First-principles data

Compound; Functional; Remark; Result
the gas-phase dissociation Si(NMe2)(OMe)⁺ → Si(OMe) + NMe2⁺ (rearranged); ωB97M-V//ωB97X-D3(BJ); not checked against measurements; dissociation energy (T = 0 K) 1.64 eV
diffusion of the pair of substitutional S and a vacancy on Cu sites along the Σ5 (310)[001] symmetric tilt grain boundary in θ-CuAl2; GGA-PBEsol; "not checked against measurements; the defect's lowest form includes an antisite, and might come apart; a path might leave an antisite behind; a lower path may exist"; "diffusion barrier along [13̄0] 2.68 eV; lowest activation energy for migration along the boundary minus that in the bulk 0.17 eV; migration barrier in the easiest direction minus the bulk's, plus the segregation energy -0.72 eV"